Calculated properties

r2SCAN+rVV10 gives single-layer NbOI₂ with the NbOI₂ structure (under +2% biaxial strain, relaxed from a polar initial structure) (remark: not checked against measurements) a 2D stress along the metal-oxygen chain axis (positive if tensile) of 1.68 N/m and a 2D stress along the halogen-bridged axis (positive if tensile) of 1.44 N/m.
r2SCAN+rVV10 gives 2D NbOCl₂ (monolayer, NbOI₂ prototype) (at -2% strain along the halogen-bridged axis with the other axis held, relaxed from a polar start) (remark: not checked against measurements) a 2D stress along the metal-oxygen chain axis (positive if tensile) of -0.10 N/m and a 2D stress along the halogen-bridged axis (positive if tensile) of -1.54 N/m.
r2SCAN+rVV10 predicts that 2D NbOBr₂ (monolayer, NbOI₂ prototype) (under +1% biaxial strain, relaxed from a polar initial structure) (remark: not checked against measurements) has a 2D stress along the metal-oxygen chain axis (positive if tensile) of 1.11 N/m and a 2D stress along the halogen-bridged axis (positive if tensile) of 0.76 N/m.